DFT results

Task: estimate the r²SCAN ΔSCF on r²SCAN+rVV10 geometries result for a surface Zn atom (bonded to 3 O, and to F of the adsorbate; 1.2 Å below the adsorbate-free surface's top heavy atom) beside reacted NF3 (split into NO (with O from the slab, on O) and 3 × F (on Zn)) on hydroxylated (0001) surface of wurtzite ZnO with 5.6 bridging OH groups per nm² (adsorbed at an areal density of 0.92/nm²) (remark: its lab check passed, but had no case like this; the slab has an unscreened polarization field; the slab's own field lowers the top's lines by roughly 0.2 eV against the substrate's; other products may be lower).
Answer: zinc 2p3/2 core-electron binding energy shift (ΔCEBE) from the same level in the substrate 0.20 eV and initial-state contribution to the substrate-referenced zinc 2p3/2 binding-energy shift -0.29 eV